Task: estimate the r2SCAN meta-GGA result for Ga₂ZnPt (space group Cmcm).
Answer: average partial charge on platinum by Bader partitioning -1.32 e, average partial charge on zinc by Bader partitioning 0.50 e and average partial charge on gallium by Bader partitioning 0.41 e